First-principles data

Compound	Symmetry	Method	Remark	Mixing energy relative to ScAlO3 and ScInO3 in the Pnma structure [meV/atom]
Sc2AlInO6	P21/c	HSE06	doubtful: the cell and its end members may not have kept one structure	23.29
Sc4Al3InO12	P-1, no. 2	GGA-PBEsol	doubtful: the cell and its end members may not have kept one structure	27.79